First-principles data

When a (11-20)-oriented VInC2 surface (R3m, rhombohedral) (8.5 Å thin film) is calculated with DFT-LDA (remark: doubtful: it includes the strain energy of another functional's geometry), the surface energy is 1.8 J/m2.
We ran GGA-PBEsol on the (010) surface of PdSeS (Pca21) (17.1 Å film) and found that its surface energy is 0.6 J/m2.
When a (100)-oriented Si2CGe surface (Pmn21, orthorhombic) (10.0 Å thin film) is calculated with PET-OMat-S (machine-learned potential), the surface energy is 0.5 J/m2.
When a (11-20)-oriented Y4LaN5 surface (R-3m, rhombohedral) (3.5 Å thin film) is calculated with GGA-PBE, the surface energy is 1.3 J/m2.